Simulation summary

Formula, Symmetry, System, Method, E_vac − EF [eV]
NiRuAl2 (110) surface, "Fm-3m, cubic", no spin, r2SCAN meta-GGA, 4.9